- copper (Fm$\bar{3}$m), ordered substitutional alloy with In occupying 1/16 of the Cu sites, neutral Cu$_{15}$In cell, space group Im-3m: RPBE mean lattice parameter ⟨a⟩ (host-cell basis) 3.737 angstrom
- tungsten (Im$\bar{3}$m), ordered substitutional alloy with La occupying 1/16 of the W sites, neutral W$_{15}$La supercell, space group Pm-3m: r²SCAN mean lattice parameter ⟨a⟩ (host-cell basis) 3.200 angstrom
- titanium mononitride (Fm$\bar{3}$m), ordered substitutional alloy with Ir occupying 1/8 of the Ti sites, neutral Ti7IrN8 cell of symmetry Fm-3m: r²SCAN mean lattice parameter ⟨a⟩ (host-cell basis) 4.251 angstrom
- ruthenium metal (P6$_3$/mmc), ordered substitutional alloy with Nb occupying 1/16 of the Ru sites, charge-neutral Ru$_{15}$Nb cell with P$\bar{6}$m2 symmetry: PBEsol mean lattice parameter ⟨a⟩ (host-cell basis) 2.704 angstrom, mean cell parameter c, normalised to the host cell 4.283 angstrom